* 4H-SiC (No. 186), carbon on the silicon site adjacent to fluorine at an interstitial site, hexagonal Si site, spin moment 1 μB in charge state 0 and 0 μB in charge state -1, metastable in charge state -1: DD-r2SCAN + one-dimensional multiphonon theory with HSE06 coupling (remark: one charge is never the lowest (negative U); the pair isn't bound at some charges; such values missed their lab check badly, and real capture can be far faster) direct non-radiative multiphonon capture cross-section for electrons at room temperature, defect initially in charge state 0 4.8e-15 cm²
* rutile SnO2 (No. 136), scandium substituting for tin, net magnetization 1 μB (q = 0), 0 μB (q = -1): HSE06 + one-dimensional multiphonon theory (remark: the carrier changes its orbital on the way; other routes probably dominate; such values missed their lab check badly, and real capture can be far faster) direct non-radiative multiphonon capture cross-section for electrons at room temperature, defect initially in charge state 0 2.2e-22 cm², direct non-radiative multiphonon capture cross-section for electrons at 150 K, defect initially in charge state 0 4.8e-23 cm², direct non-radiative multiphonon capture cross-section for electrons at 450 K, defect initially in charge state 0 6.4e-22 cm², direct multiphonon electron capture coefficient at room temperature for the defect in charge state 0 5.4e-15 cm³/s, thermal activation energy of σ_n near 300 K, electron capture at q = 0 0.07 eV
* sapphire (Al2O3), carbon substituting for oxygen adjacent to hydrogen at an interstitial site, net magnetization 0 μB (q = +1), 1 μB (q = 0): HSE06 + one-dimensional multiphonon theory (remark: a lower electronic state was found; one vibration describes it poorly; depends on where the coupling is taken; such values missed their lab check badly, and real capture can be far faster) direct NMP hole capture cross section, 300 K, charge state 0 2.1e-16 cm², direct NMP hole capture cross section, 150 K, charge state 0 2.7e-16 cm², direct NMP hole capture cross section, 450 K, charge state 0 2.1e-16 cm², hole capture coefficient C_p at room temperature by direct multiphonon capture, initial charge state 0 1.7e-09 cm³/s, activation energy of the hole capture cross section near 300 K for charge state 0 0.00 eV
* HfZrO4 (No. 7), nitrogen substituting for oxygen, at an O site coordinated by 1 Hf and 2 Zr (mean distance 2.11 Å), magnetic moment 0 μB in charge state +3 and 1 μB in charge state +2, metastable configuration in charge state +2: HSE06 + one-dimensional multiphonon theory (remark: it has rearranged away from the named sites; a lower electronic state was found; the carrier changes its orbital on the way; one vibration describes it poorly; from an extrapolated curve; near or past the s-wave limit, so it only shows fast capture; such values missed their lab check badly, and real capture can be far faster) direct non-radiative multiphonon capture cross-section for electrons at room temperature, defect initially in charge state +3 1.5e-12 cm², direct non-radiative multiphonon capture cross-section for electrons at 150 K, defect initially in charge state +3 3.2e-12 cm², direct non-radiative multiphonon capture cross-section for electrons at 450 K, defect initially in charge state +3 9.1e-13 cm², direct multiphonon electron capture coefficient at room temperature for the defect in charge state +3 1.3e-05 cm³/s, thermal activation energy of σ_n near 300 K, electron capture at q = +3 -0.03 eV
* Si, bismuth on a lattice site adjacent to platinum on a lattice site, net magnetization 0 μB (q = +1), 1 μB (q = 0): r2SCAN + one-dimensional multiphonon theory with HSE06 coupling (remark: the spin is unsure; the carrier changes its orbital on the way; from an extrapolated curve; other routes probably dominate; such values missed their lab check badly, and real capture can be far faster) direct non-radiative multiphonon capture cross-section for electrons at room temperature, defect initially in charge state +1 1.5e-18 cm²
* GaN, calcium substituting for gallium adjacent to phosphorus substituting for nitrogen, total spin moment of 0 μB in the +1 charge state and 1 μB in the 0 charge state, with a metastable structure in the 0 charge state: HSE06 + one-dimensional multiphonon theory (remark: a lower electronic state was found; the carrier changes its orbital on the way; one vibration describes it poorly; from an extrapolated curve; such values missed their lab check badly, and real capture can be far faster) direct non-radiative multiphonon capture cross-section for electrons at room temperature, defect initially in charge state +1 1.2e-14 cm², direct non-radiative multiphonon capture cross-section for electrons at 150 K, defect initially in charge state +1 1.6e-14 cm², direct non-radiative multiphonon capture cross-section for electrons at 450 K, defect initially in charge state +1 1e-14 cm², direct multiphonon electron capture coefficient at room temperature for the defect in charge state +1 3.1e-07 cm³/s, thermal activation energy of σ_n near 300 K, electron capture at q = +1 -0.01 eV
* rutile TiO2, osmium substituting for titanium, net magnetization 1 μB (q = -1), 0 μB (q = -2): r2SCAN + one-dimensional multiphonon theory with HSE06 coupling (remark: the spin is unsure; depends on the cell's size; other routes probably dominate; such values missed their lab check badly, and real capture can be far faster) direct non-radiative multiphonon capture cross-section for electrons at room temperature, defect initially in charge state -1 1.3e-18 cm²